Simulation summary

When the aqueous oxidation of the Ge-Si bond of GeH(GeH3)(SiH3)-SiH3 (a cluster model of SiGe) by HO2⁻ (3 further explicit waters, etchant at 1 mol/L, multistep oxidation) is calculated with r2SCAN-D4/SMD//B3LYP-D4 (remark: this method missed its lab check; ωB97M-V's barriers for Ge and SiGe are far above those from measured etch rates), the ΔG‡ at 25 °C (maximum rise in G from the reactants or any prior minimum) is 34.1 kJ/mol and the log10(k_Eyring/s⁻¹) per bond at 25 °C with 1 mol/L etchant is 6.8. When gaseous AlMe2I⁺ (doublet, cation of: iododimethylaluminium) is calculated with ωB97X-D3(BJ), the E_ZPE is 1.966 eV. We ran r2SCAN + transition-state theory with a kT/h prefactor on an O vacancy near the o-Hf0.5Zr0.5O2(100)/a-SiO2 interface (1.8 Å into the amorphous SiO2 from interface 1, total charge 0, reaction: Si-Si + H2 → Si-H + H-Si) (remark: one path at one site in one model; the products have a lower arrangement; not checked against measurements) and found that its log10(k_reverse [s⁻¹]) at 125 °C, incl. ZPE is -11.1 and its log10(k_reverse [s⁻¹]) at 400 °C, incl. ZPE is -1.0. We ran r2SCAN-D4/SMD//B3LYP-D4 on Si–Si cleavage through NH3-assisted water attack on SiH(SiH3)2-SiH3 (a molecular model of silicon) in aqueous solution (associative attack at 1 molar etchant, with 3 more water molecules included explicitly) (remark: this method missed its lab check) and found that its ΔG‡ at 25 °C (maximum rise in G from the reactants or any prior minimum) is 99.3 kJ/mol and its log10(k_Eyring/s⁻¹) per bond at 25 °C with 1 mol/L etchant is -4.6. We ran HISS + transition-state theory with a kT/h prefactor on a V_O defect in the vicinity of the interface between a-Al2O3 and the (11-20) surface of ZnO (0.5 Å into the ZnO from interface 1, total charge 0, reaction: the O vacancy + H2 → 2 H on its cations) (remark: one path at one site in one model; the H2 is bound to the site; not checked against measurements) and found that its log10 of the forward rate constant (s⁻¹) from the ZPE-corrected barrier at 125 °C is 4.6, its log10 of the forward rate constant (s⁻¹) from the ZPE-corrected barrier at 400 °C is 8.2, its log10(k_reverse [s⁻¹]) at 125 °C, incl. ZPE is -6.3 and its log10(k_reverse [s⁻¹]) at 400 °C, incl. ZPE is 1.8. We ran rev-vdW-DF2 on Ru(acac)2(CO)2 adsorbed on Ru(0001) precovered with 13.2 Al per nm² (1.59 nm² cell, acac: acetylacetonate) (remark: the surface itself rearranges; the search may have missed a lower arrangement of the layer) and found that its shortest adsorbate-to-substrate C–Al bond distance is 2.04 Å, its shortest adsorbate-to-substrate O–Al bond distance is 1.81 Å, its d_max(C-C) within the adsorbate is 1.53 Å, its longest Ru-O bond length in the adsorbate is 2.20 Å, its longest C-O bond length in the adsorbate is 1.46 Å and its longest Ru-C bond length in the adsorbate is 1.91 Å. When O-deficient, Ba-doped monoclinic HfO2 (P21/c), 3.12% of cation sites holding Ba and 1.56% of O sites empty for charge neutrality (coherent with the (001) plane of the polar phase at 0% biaxial strain, in its own most stable orientation, one SQS supercell (Hf31BaO63)) is calculated with DFT (r2SCAN) (remark: not checked against measurements), the energy relative to the polar orthorhombic Pca2_1 film is -37.8 meV per formula unit. When an In atom (neighbours O at 2.06, 2.10, 2.10, 2.12 and 2.25 Å; nearest metal In at 3.05 Å) in a-In–Ga–Zn–O with cation ratio In:Ga:Zn = 4:1:1 (defect-free, melt-quenched sample 2) is calculated with DFT (r2SCAN) (remark: not checked against measurements; a learned potential made the glass), the initial-state chemical shift of the In 1s binding energy from its mean in the defect-free film is -0.05 eV.